Crystal; Space group; System; Method; Remark; Ionization energy [eV]
Hf3S4Se2; P31m; sheet, 3 layers; HSEsol; doubtful; 6.48
H2LiN; -; V(H)× center in a sheet, 48-atom supercell; TM; -; 4.36
Ga3PSb2(11-20) slab; No. 156; 8.3 Å thick layer; r²SCAN; -; 4.94
CaCl2O2Pb2; -; atomically thin sheet; r²SCAN; -; 6.39